Computed values

Task: estimate the r2SCAN result for the neutral V_S defect in ScCuS2 (P3m1).
Answer: ΔM_tot per vacancy 0.00 Bohr magnetons